formula & symmetry & case & theory & remark & result \\
\hline
Heusler Co2MnGa & Fm-3m & +1.6% uniaxial strain along [110] & HSE06 & doubtful & total energy per atom referenced to zero strain 1.794 meV atom⁻¹; uniaxial stress (tension positive) 2.880 GPa \\
Cr$_{5}$Ti & C2/m, No. 12 & - & MACE-MPA-0 (machine-learned potential) & - & formation energy 0.04 eV per atom \\